Calculated properties

HSE06 hybrid DFT run on AgBS₂ (space group #122) finished: computed band gap = 3.01 eV
HSE06 hybrid DFT run on Cu₂HgGeTe₂S₂ (space group #42) finished: computed band gap = 0.46 eV